{"compound": "bare W(100)", "system": "one impact of a neutral 15 eV He atom, incident along the normal, on a line that passes 1.18 Å from W at the top and 1.37 Å from W 1.5 Å below the top, slab at 0 K", "method": "r2SCAN molecular dynamics", "remark": "not checked against measurements; a longer run might end differently; one trajectory, not a mean", "relaxed depth of the retained He below the topmost host atom (negative if above) [Å]": -4.6, "distance from the He that stays to the nearest W atom (after relaxing) [Å]": 4.86, "number of bonds of the slab remaining broken among retained atoms, after relaxation": 14, "newly formed bond count in the slab among the atoms that remain, after relaxation": 10}